Simulation summary

At the PBEsol on HSE06 geometries level, F on O's site next to W on Hf's site in HfZrO4 (Pc) (polar orthorhombic phase, Hf and Zr in alternate (001) planes, charge -1, spin 1, on the O site with 2 Hf and 1 Zr at a mean 2.11 Å, about C1 symmetry, nucleus: Zr with 7 O at 2.07 to 2.34 Å and 1 W at 2.81 Å, 2.81 Å from the atom with the most spin) (remark: not checked against measurements) shows a quadrupolar coupling constant of ⁹¹Zr of 35.9 MHz.
At the DD-PBE0 on HSE06 geometries level, a complex of Ca incorporated on the Zr sublattice and Ta incorporated on the Zr sublattice in m-ZrO$_2$ (charge -2, spin 1/2, about C1 symmetry, nucleus: Zr with 7 O at 1.98 to 2.34 Å, 3.9 Å from the atom with the most spin) (remark: not checked against measurements) shows a quadrupolar coupling constant of ⁹¹Zr of -33.5 MHz.
According to DD-PBE0 on HSE06 geometries, O on N's site next to Zr on Al's site in wurtzite AlN (P63mc) (charge -1, spin 1/2, about Cs symmetry, nucleus: Zr with 1 O at 2.11 Å and 4 N at 2.11 to 2.80 Å, part of the defect and with the most spin) (remark: not checked against measurements) has a quadrupolar coupling constant of ⁹¹Zr of 26.0 MHz.
At the PBEsol on HSE06 geometries level, Al incorporated on the Si sublattice in zircon (ZrSiO$_4$) (charge 0, spin 1/2, about Cs symmetry, nucleus: Zr with 8 O at 2.07 to 2.30 Å, 2.22 Å from the atom with the most spin) (remark: a lower, rearranged state exists; the sign means little, as η is near 1) shows a quadrupolar coupling constant of ⁹¹Zr of -19.1 MHz.
At the PBEsol on HSE06 geometries level, a complex of Ca incorporated on the Hf sublattice and Zr incorporated on the Hf sublattice in monoclinic HfO$_2$ (No. 14) (charge -1, spin 1/2, about C1 symmetry, nucleus: Zr with 7 O at 1.95 to 2.30 Å, part of the defect, 3.83 Å from the atom with the most spin) (remark: this charge is never the stable one; the sign means little, as η is near 1) shows a quadrupolar coupling constant of ⁹¹Zr of -31.8 MHz.
According to HSE, a complex of Mg incorporated on the In sublattice and Zr incorporated on the In sublattice in bixbyite In$_2$O$_3$ (No. 206) (charge +1, spin 1/2, on the In site with 6 O at a mean 2.18 Å and the In site with 6 O at a mean 2.19 Å, about C1 symmetry, nucleus: Zr with 6 O at 2.05 to 2.20 Å, part of the defect, 4.98 Å from the atom with the most spin) has a quadrupolar coupling constant of ⁹¹Zr of 34.0 MHz, an electric field gradient asymmetry parameter of 0.17 and a N↑ − N↓ in the atom's Voronoi cell of 0.000 electrons.
At the HSE level, a complex of Al incorporated on the Y sublattice and Zr incorporated on the Y sublattice in cubic Y$_2$O$_3$ (No. 206) (charge 0, spin 1/2, on the Y site with 6 O at a mean 2.28 Å and the Y site with 6 O at a mean 2.28 Å, about C1 symmetry, nucleus: Zr with 6 O at 2.01 to 2.23 Å, part of the defect, 6.01 Å from the atom with the most spin) (remark: not checked against measurements; the sign means little, as η is near 1) shows a quadrupolar coupling constant of ⁹¹Zr of 29.8 MHz and an electric field gradient asymmetry parameter of 0.95.